Computed values

crystal & case & functional & remark & result \\
\hline
the reaction cyclo[CCH2CH2CHCHCH2CH2CH]* + O* → cyclo[CCCH2CH2CHCHCH2CH2]* + OH* on Ru(0001) & - & harmonic transition-state theory on optB88-vdW//rev-vdW-DF2 & the same calculation in rev-vdW-DF2 missed its lab check on barriers & log10 of the forward rate constant in s⁻¹ at 200 °C, per site at unit coverages 2.1; log10 of the forward rate constant in s⁻¹ at 300 °C, per site at unit coverages 4.1; log10 of the forward rate constant in s⁻¹ at 400 °C, per site at unit coverages 5.5; log10 of the reverse rate constant in s⁻¹ at 300 °C, per site at unit coverages 4.9 \\
SiH$_4$* + Cl* → SiH$_3$* + HCl* on Mo(110) predosed to 8.9 Cl per nm² & 1.12 nm² surface supercell & harmonic transition-state theory on optB88-vdW//rev-vdW-DF2 & the same calculation in rev-vdW-DF2 missed its lab check on clean surfaces' barriers; an adsorbed state may be short-lived; it may split as it lands; a lower path, on which other bonds change too, may exist; only an estimate, as no saddle converged & log10 of the forward rate constant in s⁻¹ at 200 °C, per site at unit coverages -11.3; log10 of the forward rate constant in s⁻¹ at 300 °C, per site at unit coverages -7.5; log10 of the forward rate constant in s⁻¹ at 400 °C, per site at unit coverages -4.8 \\